Simulation summary

Pt2Sn (100) in I4/mmm (film thickness 3.9 Å) was studied in HSE06 hybrid DFT, where its E_vac − EF equals 4.83 eV.
Neutral O_{i} in Ga6N5Sb in Pm (relative to the pure elements, supercell of 24 atoms) was studied in HSE06 hybrid DFT (remark: doubtful: it includes the strain energy of another functional's geometry), where its defect formation enthalpy ΔHf equals -0.61 eV.
Ga3RuSr2 (10-10) in P63/mmc (film thickness 9.9 Å) was studied in HSE06 hybrid DFT, where its calculated band gap equals 0.00 eV.
cinnabar cadmium telluride in P3121 was studied in r2SCAN0, where its calculated widest DOS gap near the Fermi level EF equals 1.870 eV and its calculated highest occupied to lowest unoccupied eigenvalue gap equals 1.870 eV. Measurements on CdTe (β, F-43m) find a band gap of 1.44 eV (300 K).